r2SCAN + SOC predicts that monoclinic YSiF7 (space group P2_1/c, monoclinic) has a valence spin splitting of 0.00 meV, a valence spin splitting coefficient α of 0.00 eV Å, a conduction spin splitting of 0.00 meV and a conduction spin splitting coefficient α of 0.00 eV Å.
r2SCAN+rVV10 predicts that rhombohedral InSb2Se (space group R3m, rhombohedral) has a reflectance (450 nm) of 52 %, a reflectance (550 nm) of 54 %, a reflectance (633 nm) of 51 % and a reflectance (650 nm) of 50 %.